Crystal	Symmetry	Case	Functional	Remark	Typical distance from Mo to the nearest Mo [Å]	Typical distance from Mo to the nearest Si [Å]	Typical distance from Si to the nearest Si [Å]
MoSi2	I4/mmm	randomly placed Mo atoms on Si sites, 3.2 per 100 lattice sites, or 5% of the Si sites, begun with parallel moments	DFT (PBEsol)	relaxed without spin	3.10	2.58	2.59